Crystal & Theory & Remark & Result \\
\hline
elementary step NH$_{2}$(ads) + O(ads) → NH(ads) + OH(ads) on D023-ZrAl$_{3}$(110) (Al termination) & harmonic transition-state theory on RPBE//rev-vdW-DF2 & - & log10 of the forward rate constant in site⁻¹ s⁻¹ at 200 °C and unit coverages -1.0; log10 of the forward rate constant in site⁻¹ s⁻¹ at 300 °C and unit coverages 1.5; log10 of the forward rate constant in site⁻¹ s⁻¹ at 400 °C and unit coverages 3.2; log₁₀(k_−1/s⁻¹), reverse step, per site with θ = 1 for each reacting adsorbate, T = 300 °C 6.6 \\
splitting of surface-bound SiCl$_{2}$F into surface-bound SiCl$_{2}$ and one fluorine adatom on the silicon/titanium-terminated (131) face of C54 TiSi$_{2}$ (a-axis shortest, c-axis longest) & harmonic transition-state theory on rev-vdW-DF2 & this method missed its lab check on barriers; no saddle, as the path falls straight to the products; further bonds break past the saddle & 200 °C forward rate constant, log10(k/s⁻¹) 10.7; 300 °C forward rate constant, log10(k/s⁻¹) 11.1; 400 °C forward rate constant, log10(k/s⁻¹) 11.3; log₁₀(k_−1/s⁻¹), reverse step, per site with θ = 1 for each reacting adsorbate, T = 300 °C 3.9 \\
the reaction Al(CH2CHCH2)(N(CH3)2)* → Al(CH2CHCH2)* + N(CH3)2* on Al-terminated NiAl(100) & harmonic transition-state theory on r2SCAN+rVV10//rev-vdW-DF2 & the same calculation in rev-vdW-DF2 missed its lab check on barriers & 200 °C forward rate constant, log10(k/s⁻¹) 2.7; 300 °C forward rate constant, log10(k/s⁻¹) 4.5; 400 °C forward rate constant, log10(k/s⁻¹) 5.7; log₁₀(k_−1/s⁻¹), reverse step, per site with θ = 1 for each reacting adsorbate, T = 300 °C 3.8 \\
reaction Ru(cyclo[C(CH2CH2)CHCHCHCH])(EtCp)* → Ru(EtCp)* + cyclo[C(CH2CH2)CHCHCHCH]* on Ru(10-11) & harmonic transition-state theory on RPBE//rev-vdW-DF2 & an adsorbate's ring lies on the surface, and has nearly left its metal & 200 °C forward rate constant, log10(k/s⁻¹) 10.7; 300 °C forward rate constant, log10(k/s⁻¹) 11.1; 400 °C forward rate constant, log10(k/s⁻¹) 11.4 \\